Computed values

An O atom (bonded to C, and to Hf of the surface) of intact adsorbed EtCOOH on bare, unpassivated (-111) surface of the monoclinic polymorph of HfO2 (surface coverage 0.76 nm⁻²) was studied in HSE06 ΔSCF on r²SCAN+rVV10 geometries (remark: its lab check passed, but had no case like this; at best metastable, as a reacted form is lower; a bond of the surface opens), where its core-level O 1s binding energy (from the vacuum level of the adsorbate-free surface, calibrated to one measured line) equals 536.37 eV and its core-level O 1s binding-energy shift (relative to the substrate's own line) equals 0.89 eV. the gas-phase reaction Hf(CH3)2Cp2 + SiCl(OSiH3)3 → Hf(CH3)2CpCl + Si(OSiH3)3(cyclo[CHCHCHCHCH]) (second reactant: a molecular model of a chloride; surface modeled: silica) was studied in transition-state theory with Eckart tunneling on ωB97M-V//ωB97X-D3(BJ) (remark: not checked against measurements), where its log10 of the reaction probability per collision (100 °C, high-pressure limit) equals -28.8, its log10 of the reaction probability per collision (200 °C, high-pressure limit) equals -24.4, its log10 of the reaction probability per collision (300 °C, high-pressure limit) equals -21.5 and its log10 of the reaction probability per collision (400 °C, high-pressure limit) equals -19.5.